DFT results

hybrid DFT (HSE06) predicts that orthorhombic SnGe$_{3}$O$_{8}$(001) (space group Immm, no. 71) (2 O termination above SnGe$_{3}$O$_{4}$, from the bulk band edges) has an electron affinity of 5.61 eV.
hybrid DFT (HSE06) gives the (30-1) surface of Cu2MgSiSe2S2 (space group C2) (ending in CuSeS over MgSi, from the bulk band edges) an electron affinity of 3.64 eV.
hybrid DFT (HSE06) gives the (010) surface plane of monoclinic LaYO$_{2}$(O$_{2}$) (space group Cm, no. 8) (LaYO2(O2) termination above LaYO2(O2), from the bulk band edges) an electron affinity of -0.06 eV.
DFT (r2SCAN) predicts that triclinic BaSrLaBiO$_{6}$(1-12) (space group P-1, no. 2) (O termination above 2 O and O, from the bulk band edges) has an electron affinity of 3.16 eV.
hybrid DFT (HSE06) predicts that orthorhombic Ba$_{4}$TeSe$_{2}$S(013) (space group Imma, no. 74) (half a plane of Ba termination above Se$_{3}$S, from the bulk band edges) has an electron affinity of 1.44 eV.
hybrid DFT (HSE06) predicts that monoclinic copper gold selenide CuAuSe$_{4}$(001) (space group P2$_{1}$/m, no. 11) (Se termination above Cu, from the bulk band edges) has an electron affinity of 4.83 eV.
hybrid DFT (HSE06) gives monoclinic barium magnesium cobalt fluoride BaMgCoF$_{6}$(112) (space group C2/c, no. 15) (4 F termination above MgCo, from the bulk band edges) an electron affinity of 1.67 eV.
DFT (r2SCAN) gives tetragonal Sr$_{2}$HfGeO$_{6}$(001) (space group P4/mmm, no. 123) (HfO$_{2}$ termination above SrO, from the bulk band edges) an electron affinity of 2.48 eV.
hybrid DFT (HSE06) predicts that monoclinic strontium platinum iridium oxide Sr$_{2}$PtIrO$_{6}$(100) (space group C2/m, no. 12) (Sr termination above O, from the bulk band edges) has an electron affinity of 1.31 eV.
hybrid DFT (HSE06) predicts that monoclinic Sn$_{2}$TeSe$_{6}$(20-1) (space group C2/m, no. 12) (3 Se termination above Sn$_{2}$Te, from the bulk band edges) has an electron affinity of 5.15 eV.
hybrid DFT (HSE06) predicts that monoclinic Ba$_{4}$WN$_{4}$Cl$_{2}$(101) (space group P2$_{1}$/m, no. 11) (Cl (out of BaCl) termination above half a plane of Ba, Ba (out of BaCl) and BaN$_{2}$Cl, from the bulk band edges) has an electron affinity of 0.63 eV.
r2SCAN+rVV10 predicts that orthorhombic Ag$_{3}$TaTe$_{2}$Se$_{2}$(110) (space group Cmm2, no. 35) (half a plane of Ag termination above Te, from the bulk band edges) has an electron affinity of 2.95 eV.
DFT (r2SCAN) gives monoclinic Sc$_{2}$GeO$_{5}$(100) (space group C2/c, no. 15) (O termination above ScO, GeO, ScO, O, O, ScO, GeO, ScO, O, O and ScO, from the bulk band edges) an electron affinity of 1.95 eV.
hybrid DFT (HSE06) gives the (110) surface of LiIO3 (space group Pna21) (ending in LiO over Li, from the bulk band edges) an electron affinity of 2.53 eV.
hybrid DFT (HSE06) predicts that monoclinic Sr$_{2}$Mg(BO$_{3}$)$_{2}$(001) (space group C2/m, no. 12) (Sr termination above 2 O, from the bulk band edges) has an electron affinity of -1.38 eV.
r2SCAN+rVV10 gives monoclinic BiAsTe$_{3}$(10-2) (space group P2$_{1}$/m, no. 11) (Te termination above BiTe, As and Te, from the bulk band edges) an electron affinity of 4.57 eV.
DFT (r2SCAN) gives triclinic copper gold fluoride CuAuF$_{5}$(01-1) (space group P-1, no. 2) (F termination above F and CuAuF, from the bulk band edges) an electron affinity of 7.02 eV.
r2SCAN+rVV10 gives the (001) surface of C14H10AgN5O3S2 (space group P2/c) (ending in O over AgNO, from the bulk band edges) an electron affinity of 4.89 eV.
DFT (r2SCAN) predicts that trigonal TlAl(SO$_{4}$)$_{2}$(01-14) (space group P-3m1, no. 164) (2 O termination above O, from the bulk band edges) has an electron affinity of 1.38 eV.
hybrid DFT (HSE06) predicts that rhombohedral gold gallium oxide AuGaO$_{2}$(01-12) (space group R-3m, no. 166) (O termination above AuGa, from the bulk band edges) has an electron affinity of 4.39 eV.
DFT (r2SCAN) gives the (100) surface of TlEuMo2O8 (space group P4/nnc) (ending in 2 O over 2 O and TlEuMo2, from the bulk band edges) an electron affinity of 7.02 eV.
hybrid DFT (HSE06) gives the (110) surface of monoclinic InVO4 (space group C2/m) (ending in O over O and In, from the bulk band edges) an electron affinity of 3.30 eV.
hybrid DFT (HSE06) gives the (21-30) surface of VS (space group P63/mmc) (ending in S over 2 V, S and S, from the bulk band edges) an electron affinity of 2.83 eV.
DFT (r2SCAN) gives tetragonal silver indium gallium sulfide Ag$_{2}$InGaS$_{4}$(101) (space group I-4, no. 82) (S termination above Ga, from the bulk band edges) an electron affinity of 4.92 eV.
hybrid DFT (HSE06) predicts that the (112) surface of SrBiS2F (space group P4/nmm) (ending in S (out of SrS) over Bi, half a plane of F, S, Sr (out of SrS) and SrS, from the bulk band edges) has an electron affinity of 4.18 eV.
DFT (r2SCAN) gives orthorhombic strontium oxide SrO$_{2}$(201) (space group Pnma, no. 62) (O termination above Sr, from the bulk band edges) an electron affinity of 1.06 eV.
hybrid DFT (HSE06) predicts that defect chalcopyrite CdGa$_{2}$Se$_{4}$(102) (CdGa$_{2}$Se$_{3}$ termination above Se, from the bulk band edges) has an electron affinity of 4.23 eV.
r2SCAN+rVV10 gives tetragonal strontium tin selenide Sr$_{4}$SnSe$_{5}$(100) (space group I4, no. 79) (SrSe termination above SrSe, SrSe and SrSe, from the bulk band edges) an electron affinity of 1.91 eV.
DFT (r2SCAN) gives trigonal calcium magnesium arsenide CaMg$_{2}$As$_{2}$(10-12) (space group P-3m1, no. 164) (half a plane of Ca termination above Mg, from the bulk band edges) an electron affinity of 1.89 eV.
hybrid DFT (HSE06) predicts that monoclinic silver zinc fluoride Ag$_{2}$ZnF$_{5}$(100) (space group Cc, no. 9) (half a plane of F termination above Ag, from the bulk band edges) has an electron affinity of 7.20 eV.
DFT (r2SCAN) predicts that the (110) surface of BiO2 (space group C2/c) (ending in half a plane of Bi over O, from the bulk band edges) has an electron affinity of 4.11 eV.
DFT (r2SCAN) gives triclinic bismuth niobium oxide Bi$_{3}$NbO$_{7}$(001) (space group P-1, no. 2) (half a plane of Bi termination above O, from the bulk band edges) an electron affinity of 3.93 eV.